Compound & System & Method & Remark & Outward kinetic energy left to the Cu once it has escaped (estimated after a recoil of 5.27 eV) [eV] & Outward kinetic energy left to the Cu once it has escaped (estimated after a recoil of 5.56 eV) [eV] & Outward kinetic energy left to the Cu once it has escaped (estimated after a recoil of 5.925 eV) [eV] & Outward kinetic energy left to the CuH once it has escaped (estimated after a recoil of 7.286 eV) [eV] \\
\hline
initially clean Cu(111) surface with H at a coverage of 9.1 × 10¹⁴ cm⁻² & recoil ejection of Cu from the surface, Cu launched straight out along the surface normal, 9×Cu-Cu + 2×Cu-H bonds, 0.93 Å under the highest atom, A = 0.66 nm², T = 0 K & r2SCAN molecular dynamics & not checked against measurements & 0.05 & 0.29 & 0.57 & 1.77 \\